DFT results

Calculations on CaTe3Tl4 [I4/mcm] with r2SCAN+rVV10 yield a density of 8.09 g/cm³ and a cohesive energy of 3.12 eV/atom. With hybrid DFT (HSE06), we obtain for Mn2OSe [P-4m2] a calculated least direct gap of 2.00 eV. Calculations on filled skutterudite P12Ru4Th with DFT (r2SCAN) yield a volume of 15 Å³/atom. With DFT (r2SCAN), we obtain for Br6Hg2Te [P1] an electronic permittivity by r2SCAN of 4.83. Calculations on CaIn2Se4 [Fd-3m] with r2SCAN+rVV10 yield a density of 4.93 g/cm³, an energy above competing phases of 96 meV/atom and a cohesive energy of 3.67 eV/atom. With DFT (PBE), we obtain for ZrIrGa [P-62m] a net magnetic moment of 0.0 μB/atom. Calculations on BHO2 [R3] with DFT (r2SCAN) yield a density of 2.46 g/cm³ and a cohesive energy of 5.49 eV/atom. In experiments on BHO2 (phase not stated), the density is 2.486 g/cm³. Calculations on cubic Br3PbRb [Pm-3m] with DFT (r2SCAN) yield a calculated least direct gap of 2.02 eV and a calculated band gap with spin-orbit coupling of 0.73 eV. Calculations on O3V7 [C2/m] (nonmagnetic calculation) with DFT (r2SCAN) yield a density of 6.26 g/cm³, a cohesive energy of 5.39 eV/atom and a states at Fermi level of 0.555 per eV per atom. Calculations on Ca2MgCu3 [P63/mmc] with DFT (PBEsol) yield a net magnetic moment of 0.0 μB/atom. Calculations on S3SiSr [P212121] with r2SCAN+rVV10 yield a formation energy of -1.5 eV/atom. With DFT (PBE), we obtain for F6MnRb2V [Fm-3m] a largest atomic moment of 4.16 μB, a magnetisation of 0.15 T and a lead of parallel spins over the best other order of -27 meV per magnetic atom.